Calculated properties

| crystal | system | theory | remark | result |
|---|---|---|---|---|
| bare Ru(0001) | W atom (in C10H24N3W; bonded to 3 N, and to Ru of the surface) of reacted W(NtBu)2(NMe2)2 (split into C10H24N3W (on Ru) and C2H6N (on Ru)), coverage 0.63 per nm² | RPBE ΔSCF on r2SCAN+rVV10 geometries | its lab check passed, but had no case like this; its calibration, in a metal, may not carry over; other products may be lower; less sure for a transition metal in a compound | core-level W 4f7/2 binding energy (from the Fermi level, calibrated to one measured line) 31.99 eV |
| the gas-phase dissociative electron attachment e⁻ + PdCpF → PdCp⁻ (rearranged) + F | - | B2GP-PLYP-D3(BJ)//ωB97X-D3(BJ) | not checked against measurements; a ground state's spin is unsure | thermochemical threshold energy at 0 K 2.19 eV |
| Si(100)-2×1 surface saturated with H–Si–Si–NH2 dimers, all oriented the same way within a row | Cl atom (bonded to Si of the surface) of reacted ClF3 (split into Cl (on Si) and 3 × F (on Si)), 0.85 nm⁻² coverage | r2SCAN on r2SCAN+rVV10 geometries | other products may be lower | Bader charge of Cl (ground state) -0.76 e; Bader charge of Cl (with the core hole, counting its charge) 0.01 e; adsorbate's gain of Bader electrons with the core hole (which overstates the charge transfer) 0.22 |
| isolated neutral He–Co atom pair | lowest-energy state found, with respect to the isolated atoms | scalar-relativistic PBE0 | not checked against measurements | interaction energy (1.2 Å apart) 3.311 eV; interaction energy (1.3 Å apart) 2.213 eV; interaction energy (1.4 Å apart) 1.587 eV; interaction energy (1.5 Å apart) 1.129 eV; interaction energy (1.6 Å apart) 0.858 eV; interaction energy (1.8 Å apart) 0.586 eV |